First-principles data

LAK on r2SCAN geometries predicts that an O atom (bonded to 2 In and 2 Zn; 3.21 Å from the defect) at an O vacancy with one H 2.2 Å away (charge -1; as H on metal; the missing O was bonded to 1 In and 3 Zn; the metals nearest to the vacant site are Zn at 1.6 Å, In at 1.9 Å, Zn at 2.1 Å, Zn at 2.2 Å and Zn at 3.2 Å) in a-InZnO (In:Zn = 1:3) (remark: such values missed their lab check; a learned potential made the glass; the structure isn't a minimum in HSE06; it may ionize in a larger cell; metals trap two of the electrons, and in HSE06 such forms are almost never as stable as charge +1) has a ¹⁷O quadrupole coupling C_Q (eQV_zz/h) of -2.88 MHz.
ωB97M-V/C-PCM//B3LYP-D4 predicts that the breaking of the silicon–silicon bond in Si(OH)3-Si(GeH3)3 (a molecular model of SiGe) by the F⁻ ion in water (with 3 extra explicit water molecules and 1 M etchant, via an associative route) (remark: this method missed its lab check) has a reactant-complex free energy at 25 °C, referenced to the free reactants of 7.2 kJ mol⁻¹, a Gibbs free energy of the first transition state (Si-F bond formation) relative to the separated reactants at 25 °C of 40.0 kJ mol⁻¹, a G(first intermediate, adduct) − G(separated reactants) at 25 °C of 24.6 kJ mol⁻¹, a free energy of the Si–Si cleavage transition state TS2 at 25 °C relative to the reactants at infinite separation of 24.2 kJ mol⁻¹, a ΔG(IM2) relative to isolated reactants (bond cleaved, new group on central atom, T = 25 °C) of -10.7 kJ mol⁻¹ and a free energy of the H-transfer transition state TS3 relative to the isolated reactants at 25 °C of 12.0 kJ mol⁻¹.
r²SCAN gives an O atom (bonded to 1 In and 2 Ga; 2.98 Å from the defect) at an O vacancy (charge +2; the missing O was bonded to 2 In, 1 Ga and 1 Zn; nearest metals Ga at 2.1 Å, In at 2.3 Å, Zn at 2.6 Å, In at 3.1 Å and Zn at 3.3 Å) in a-InGaZnO (In:Ga:Zn = 1:2:1) (remark: not checked against measurements; a learned potential made the glass; without the cell's charged background, about 0.2 eV higher per unit of positive charge; with the core hole its sign may differ) a ΔEB(O 1s, initial state) with respect to the pristine-film O average of 0.02 eV and an initial-state O 1s core-level binding energy shift relative to the same atom in the defect-free structure of -0.18 eV.
r²SCAN gives a Ga atom (bonded to 4 O; 3.34 Å from the defect) at an O vacancy (charge 0; the missing O was bonded to 3 Ga; nearest metals Ga at 1.4 Å, Ga at 1.8 Å, Ga at 2.2 Å, Ga at 2.8 Å and Ga at 3.0 Å) in a-Ga2O3 (remark: such values missed their lab check; a learned potential made the glass; the sign means little, as η is near 1) a ⁷¹Ga C_Q of 17.4 MHz and an electric field gradient asymmetry parameter of 0.98.
DD-PBE0 on HSE06 geometries gives a boron substitutional on silicon next to a magnesium substitutional on silicon (B_Si–Mg_Si) in beta-N4Si3 (charge -2, spin 1/2, about Cs symmetry, nucleus: Si with 4 N at 1.72 to 1.74 Å, 1.74 Å from the atom with the most spin) (remark: the isotropic part lacks core polarization) an A_iso(²⁹Si) of 31.8 MHz and a ²⁹Si anisotropic hyperfine parameter b (with A∥ = a + 2b) of -0.90 MHz.
binary-encounter-Bethe (BEB) theory on G0W0 levels//ωB97X-D3(BJ) gives gaseous GeCl4(NH3) (name: amminetetrachlorogermanium) (remark: this method missed its lab check) a peak electron-impact TICS of 20.1 Å².
r2SCAN with half a core hole gives an O atom (neighbours Ga at 1.90 Å (which has 4 O), Zn at 2.01 Å (4 O), In at 2.17 Å (5 O), In at 2.28 Å (6 O)) in a-InGaZnO (In:Ga:Zn = 3:1:1) (non-defective cell, melt-quench realization 6, spectrum broadened by 1 eV, photon energies calibrated using the experimental ZnO peak) (remark: such values missed their lab check; a learned potential made the glass) a rising-edge energy at 0.25 Mb in the O K-edge absorption spectrum of 532.33 eV, a normalized first moment of the O K-edge XAS spectrum over 528–548 eV of 538.85 eV, an energy position of peak 1 of 2 in the O K-edge X-ray absorption near-edge structure of 534.5 eV and an energy of the 2nd of 2 maxima in the oxygen K-edge X-ray absorption spectrum of 538.0 eV.
binary-encounter-Bethe (BEB) theory on G0W0 levels//ωB97X-D3(BJ) gives gaseous CuCl(PH3) (name: chloro(phosphine)copper) (remark: not checked against measurements) a peak electron-impact TICS of 11.4 Å² and an electron energy E_max at peak ionization cross section of 86 eV.
r2SCAN+rVV10 gives a lone Mg ad-atom on Pd(100) (remark: this method missed its lab check on metal adatoms; the slab's magnetism may be an artefact) an adsorption energy relative to the free atom (negative = bound) of -3.404 eV.
r2SCAN+rVV10 gives the reaction PH2C(CH3)3(g) → PHC(CH3)3* + H* (dissociative adsorption) at the two atoms of one dimer (bare As and bare As) on clean GaAs(001)-β2(2×4) (the dimer is a top one, 2.55 nm² cell) (remark: not checked against measurements; the adsorbed state is at another site) an adsorption energy before reaction (negative if bound) of -1.38 eV.
ωB97X-D3(BJ) predicts that the gas-phase abstraction Zr(N(CH3)2)4 + CH3 → Zr(CH3NCH2)(N(CH3)2)3 + CH4 has a q_Hirshfeld(Zr) in product 1 of 0.63 e, a newly formed C–H bond distance in product 2 of 1.10 Å, a Mayer bond order of the second product's new carbon–hydrogen bond of 1.00 and a partial atomic charge of carbon in the second product (Hirshfeld method) of -0.17 e.
HSE06-D3(BJ) on r2SCAN+rVV10 geometries gives one N2 molecule on free-standing monolayer h-BN with a four-atom hole (one N and its three neighbours) whose 6 rim atoms each carry one H (at the transition state for passing through) a theoretical Γ–Γ electronic gap with 74 membrane atoms per supercell of 4.39 eV.
HSE06 gives an O vacancy with added 2 H near the interface of orthorhombic Hf0.5Zr0.5O2(100) on amorphous SiO2 (1.8 Å into the orthorhombic Hf0.5Zr0.5O2 from interface 1) (remark: one site in one model; the passivant doesn't stay bonded at the defect; the defect moves or rebonds away from this site; this method missed its lab check) an Et − EV (+4/0, o-Hf0.5Zr0.5O2) of 3.56 eV.
r2SCAN+rVV10 on rescaled r2SCAN geometries gives Br trapped at a vacancy of Ti in TiSi (space group Pnma) (Br next to 4 Si and 4 Ti, host Si displaced off the lattice sites, including the vacancy's formation, Br taken from HBr with release of H2, removed Ti referred to the pure element) (remark: not checked against measurements) an energy of solution ΔE_sol (ZPE not included) of 5.64 eV and a solution energy with zero-point vibrational energy (ZPVE) evaluated at the r2SCAN level of 5.65 eV.
ωB97M-V/SMD//B3LYP-D4 gives Sn–O bond cleavage in Sn(OH)-OSnOH (a cluster model of SnO) by OH⁻ in aqueous solution (3 more waters included explicitly, 1 mol dm⁻³ etchant, proceeds by hydrolysis) (remark: this method missed its lab check; includes the metal's uptake of water; the metal may hold too few waters; forms with a further bridge, which can be much lower, were left out) a reactant-complex free energy at 25 °C, referenced to the free reactants of -101.3 kJ mol⁻¹ and a free energy of the product complex with respect to the isolated reactants at 25 °C of -81.6 kJ mol⁻¹.
optB88-vdW//rev-vdW-DF2 gives the reaction Co(tmeda)Cl2* + Si* → Co(tmeda)Cl* + SiCl* on Si-terminated CoSi2(111) (tmeda: tetramethylethylenediamine) (remark: the same calculation in rev-vdW-DF2 missed its lab check; the barrier may be too low, as DFT didn't follow the whole path; a lower minimum lies just before the saddle; the top lies below the separated reactants or products) a ΔE‡ from the separately adsorbed reactants of -0.08 eV.
ωB97M-V with measured sublimation enthalpies predicts that the reaction Mo(N(CH3)2)4(g) + 16 H2O(g) → Mo(s) + 8 CO2(g) + 28 H2(g) + 2 N2(g) (remark: this method missed its lab check) has a heat of reaction at 298 K (ΔH) of 6.95 eV.
r2SCAN+rVV10 predicts that a freestanding HfO2 membrane with (100) faces and 6 cation layers, derived from the polar oIII polymorph (Pca2_1) (polar axis along c, 1×2 cell, no passivation, 1 Hf replaced by Ta and 1 O replaced by N per 51 Å² cell, dopants in the first cation layer) (remark: not checked against measurements) has a ΔE_sol for host + monoclinic TaON → doped host + monoclinic HfO2 of -0.180 eV per Ta and a vacuum-level step change ΔΔE_vac (doped minus undoped, dopant side minus opposite side) of -0.26 eV.
LC-ωPBE-D3(BJ)/SMD//B3LYP-D4 with no outer waters gives the aqueous conversion of [VF2(OH)2(H2O)2]⁻ (distorted octahedral, triplet) to [VF2(OH)2]⁻ (tetrahedral, triplet) (equation balanced using liquid H2O) (remark: not checked against measurements) a standard Gibbs free energy change at 25 °C of -1.9 kJ mol⁻¹.
RPBE ΔSCF on r2SCAN+rVV10 geometries predicts that a C atom (bonded to 3 H and C; 2.9 Å above the adsorbate-free surface's top heavy atom; one of 2 alike) of intact adsorbed SiH2(NEt2)2 on Ru(0001) with a quarter monolayer of atomic oxygen adsorbed at hcp hollows in a (2×2) arrangement (surface coverage 0.57 nm⁻²) (remark: not checked against measurements; partly dissociated, with a bond stretched by over 18%; at best metastable, as a reacted form is lower; a bond of the surface opens) has a core-level C 1s binding-energy shift (relative to C bonded to 3 H and C in gaseous SiH2(NEt2)2, after adding the adsorbate-free surface's work function) of -0.06 eV.
HSE06 on r2SCAN geometries predicts that the P63mc phase of ZnO incorporating 1.2×10²¹ V atoms per cm³ in place of 2.78% of its Zn atoms (periodic dopants in charge state q = 0, undoped lattice parameters from r2SCAN, w/o SOC) (remark: not checked against measurements; unreliable, as the coarse k-mesh may polarize the carriers falsely) has a total magnetization per dopant atom of 2.44 Bohr magnetons, a V local moment of 1.86 Bohr magnetons and a contribution of V's neighbours to the magnetic moment of 0.02 Bohr magnetons.
r2SCAN+rVV10 predicts that polar orthorhombic (Pca21) Hf0.5Zr0.5O2 with Gd on 12.5% of the cation sites and compensating vacancies on 3.12% of the O sites (clamped to the polar phase's (001) plane at 0% biaxial strain, in its own lowest orientation, one quasi-random Hf14Zr14Gd4O62 cell) has a cell volume divided by the number of cation sites of 34.42 Å³ and an average in-plane normal stress, (σ1 + σ2)/2, tension positive of 0.0 GPa.
rev-vdW-DF2 predicts that the band of the O-H stretch of hydrogen-bonded OH bonded to Si (the higher in wavenumber of 2 such; one mode per cell) at the reacting site before the step Ta-O-H* + HfCl4 → Ta-O-HfCl3* + HCl (earlier: TaCl5 binds at O-H and loses Cl as HCl, then H2O replaces the grafted group's Cl with OH, releasing HCl (four times)) on α-cristobalite SiO2(101) slab bearing 4.9 single silanols (≡Si-OH) per square nanometer of surface (cell area 1.6 nm²) (remark: such values missed their lab check in r2SCAN+rVV10) has a harmonic vibrational frequency of 3457 cm-1.
r2SCAN ΔSCF on r2SCAN+rVV10 geometries predicts that a C atom (bonded to O and 2 C; one of 2 alike) of intact adsorbed 2,2,6,6-tetramethyl-3,5-heptanedione (enol) on bare Cu(111) (coverage 0.67 per nm²) (remark: its lab check passed, but had no case like this) has a BE(C 1s) relative to the Fermi edge with single-line experimental calibration of 285.85 eV.
r2SCAN+rVV10 predicts that the reaction SnH3* + H* → SnH2* + H2(g) (elimination from an adsorbed fragment; the group's H leaves with the other site's H) at the two atoms of one dimer (Si-SnH3 and Si-H) on otherwise H-passivated Si(001)-(2 × 1) surface (2.36 nm² supercell) (remark: the path's product lies well above the lowest) has a change in slab dipole per cell along the outward normal from before to after the step, once any volatile product has left of 0.02 e Å.
DD-RSH-CAM gives a tungsten substitutional on barium (W_Ba) in rhombohedral BaO3Ti (space group R3m) a ZPL energy for hole capture by the +3 charge state of 3.40 eV, a relaxation energy for hole capture in charge state +3 of 0.99 eV, a mean energy of the phonons coupled to hole capture by a centre of charge +3 of 75 meV, a HR factor S, lower limit (h⁺ capture, charge state +3) of 13.2, a classical NMP hole-capture barrier (initial charge state +3) of 1.47 eV and a photoluminescence peak energy for radiative recombination of a valence-band hole with the defect in charge state +3 of 2.41 eV.
r2SCAN+rVV10//rev-vdW-DF2 gives SiH2Cl2 adsorbed on the N(CH3)2-precovered Si-terminated TaSi2(10-12) surface (3.9 N(CH3)2/nm²) (surface cell area 1.53 nm²) (remark: the same calculation in rev-vdW-DF2 missed its lab check on clean surfaces; an adsorbed state may be short-lived; it may split as it lands) an E_ads (negative if bound) of -0.38 eV.
optB88-vdW//rev-vdW-DF2 gives the reaction Ni(CH2CHCH2)2(g) → Ni(s) + 7/2 C(s) + 5/2 CH4(g) (remark: this method missed its lab check, putting depositions too far uphill) an electronic energy change of the reaction, ΔE of -3.89 eV, a ΔG_rxn (200 °C, each gas at 1 bar) of -4.66 eV, a ΔG_rxn (300 °C, each gas at 1 bar) of -4.80 eV and a ΔG_rxn (400 °C, each gas at 1 bar) of -4.94 eV.
ωB97M-V/C-PCM//B3LYP-D4 predicts that the aqueous oxidation of the Si-P bond of SiH2(OH)-PH2 (a cluster model of phosphorus-doped silicon) by H2O2 with HF (3 further explicit waters, etchant at 1 mol/L, its parts already together, multistep oxidation) (remark: this method missed its lab check) has a reactant-complex free energy at 25 °C, referenced to the free reactants of 21.3 kJ mol⁻¹, a Gibbs activation energy ΔG‡ of TS1 measured from the separate reactants (2 H transfers with formation of the Si-O bond, 25 °C) of 48.2 kJ mol⁻¹, a Gibbs free energy change for forming the intermediate adduct from the separated reactants at 25 °C of 43.9 kJ mol⁻¹, a G(TS2) − G(separated reactants), P–O forms, Si–P breaks, O–O breaks, 3 H transfers, 25 °C of 93.6 kJ mol⁻¹ and a free energy of the product complex with respect to the isolated reactants at 25 °C of -422.0 kJ mol⁻¹.
HSE06 on r2SCAN geometries gives an O atom (bonded to 3 In; 1.71 Å from the defect) at interstitial H (charge -1; as a hydroxyl; nearest metals Ga at 2.5 Å, In at 2.7 Å, In at 2.9 Å, In at 2.9 Å and In at 2.9 Å) in a-InGaZnO (In:Ga:Zn = 10:1:1) (remark: such values missed their lab check; a learned potential made the glass; metals trap two of the electrons, and in HSE06 such forms are almost never as stable as charge +1) a ¹⁷O quadrupole coupling C_Q (eQV_zz/h) of -4.18 MHz.
r²SCAN predicts that an O atom (bonded to 1 In, 1 Ga and 2 Zn; 2.95 Å from the defect) at an O vacancy holding two H (charge 0; as two H on metals; the missing O was bonded to 1 In, 1 Ga and 2 Zn; nearest metals Ga at 1.8 Å, Zn at 2.1 Å, In at 2.4 Å, Zn at 2.6 Å and Ga at 3.3 Å) in amorphous In-Ga-Zn oxide (In:Ga:Zn = 1:1:4) (remark: such values missed their lab check; a learned potential made the glass) has a ¹⁷O quadrupole coupling C_Q (eQV_zz/h) of -2.60 MHz and an electric field gradient asymmetry parameter of 0.59.
r2SCAN ΔSCF on r2SCAN+rVV10 geometries gives a C atom (in C6H18N3Ti; bonded to 3 H and N; C-N 1.46 Å) of the adsorbed product of the step Ti(NMe2)4 → Ti(NMe2)3* + NMe2* on bare AlN (10-10) substrate (surface coverage 1.08 nm⁻²) (remark: not checked against measurements; the product may have lower forms) a core-level C 1s binding-energy shift relative to C bonded to 3 H and N in gaseous Ti(NMe2)4, a mean over 8 such atoms of -0.56 eV, an initial-state part of the C 1s shift (relative to C bonded to 3 H and N in gaseous Ti(NMe2)4, a mean over 8 such atoms) of 0.61 eV and a final-state (screening) part of the C 1s shift (relative to C bonded to 3 H and N in gaseous Ti(NMe2)4, a mean over 8 such atoms) of -1.17 eV.